Calculated properties

a (001)-oriented triclinic NbS6Ta surface in P-1 (against: TiO2) was studied in band alignment (HSE06, as a correction to r²SCAN+rVV10), where its barrier for electrons from rutile TiO2 by HSE06 at the most stable face equals 0.69 eV, its barrier for holes from rutile TiO2 by HSE06 equals -3.06 eV and its limiting barrier from rutile TiO2 by HSE06 equals -3.06 eV.
Within band alignment (HSE06, as a correction to r²SCAN+rVV10), a (001)-oriented tetragonal NaS4Y surface in P4/nbm (against: TiO2) is found to have a barrier for electrons from rutile TiO2 by HSE06 at the most stable face of 4.32 eV, a barrier for holes from rutile TiO2 by HSE06 of -5.82 eV and a limiting barrier from rutile TiO2 by HSE06 of -5.82 eV.
Within band alignment (HSE06, as a correction to r²SCAN+rVV10), a (001)-oriented tetragonal AgS4Y surface in P4/nbm (against: TiO2) is found to have a barrier for electrons from rutile TiO2 by HSE06 at the most stable face of 2.39 eV, a barrier for holes from rutile TiO2 by HSE06 of -4.18 eV and a limiting barrier from rutile TiO2 by HSE06 of -4.18 eV.
Within band alignment (HSE06, as a correction to r²SCAN+rVV10), a (10-1)-oriented monoclinic Cu2MgS6Sr2Ti surface in P21/c (against: TiO2) is found to have a barrier for electrons from rutile TiO2 by HSE06 at the most stable face of 1.49 eV, a barrier for holes from rutile TiO2 by HSE06 of -3.77 eV and a limiting barrier from rutile TiO2 by HSE06 of -3.77 eV.